Simulation summary

Ca on Al's site next to Zn on Al's site in wurtzite AlN (P63mc) (charge -1, spin 1/2, about Cs symmetry, nucleus: Al with 4 N at 1.86 to 1.89 Å, 1.86 Å from the atom with the most spin, mean of 2 alike) was studied in hybrid DFT (HSE06) (remark: the isotropic part lacks core polarization), where its isotropic component of the aluminum-27 hyperfine interaction equals -28.2 MHz and its ²⁷Al anisotropic hyperfine constant b (A∥ = a + 2b) equals 0.85 MHz.